We ran DFT (PBEsol) on neodymium cuprate (space group I4/mmm) (-0.75% biaxial strain in the (001) plane) and found that its (001) out-of-plane strain is 0.468 %.

When RuCoNi2Si8 (space group P4mm) (-0.5% biaxial strain in the (001) plane) is calculated with DFT (PBE), the (001) out-of-plane strain is 0.609 %.

We ran DFT (PBEsol) on the Mn-Co compound MnCo7 (space group P4/mmm) (+2% biaxial strain in the (001) plane) and found that its (001) out-of-plane strain is -2.924 %.

When HfZrGe2O8 (space group P422) (-2.4% biaxial strain in the (001) plane) is calculated with DFT (PBEsol), the (001) out-of-plane strain is 1.506 %.

When tetragonal strontium hafnate (-2.25% biaxial strain in the (001) plane) is calculated with DFT (PBEsol), the (001) out-of-plane strain is 1.185 %.

When LiBGeO4 (space group I-4) (-1.2% biaxial strain in the (001) plane) is calculated with DFT (PBEsol), the (001) out-of-plane strain is 1.234 %.

We ran DFT (PBE) on strontium copper oxide (SrCu2O2) (space group I41/amd) (+2% biaxial strain in the (001) plane) and found that its (001) out-of-plane strain is -1.389 %.

We ran DFT (PBEsol) on the Fe-Co-Ni compound Fe2Co3Ni3 (space group P-4m2) (-1.6% biaxial strain in the (001) plane) and found that its (001) out-of-plane strain is 1.942 %.

When ordered Zr0.5Ti0.5O2 (space group I-4m2) (+2% biaxial strain in the (001) plane) is calculated with DFT-LDA, the (001) out-of-plane strain is -2.565 %.

When BaSr2Sn3O9 (space group P4/mmm) (+1.6% biaxial strain in the (001) plane) is calculated with DFT (PBEsol), the (001) out-of-plane strain is -0.836 %.

We ran DFT (PBEsol) on cesium lithium tin nitride (CsLiSnN2) (space group P-4m2) (+0.5% biaxial strain in the (001) plane) and found that its (001) out-of-plane strain is -0.323 %.

When VWN2Se2 (space group P4/mmm) (-3% biaxial strain in the (001) plane) is calculated with PBE+D3(BJ), the (001) out-of-plane strain is 1.718 %.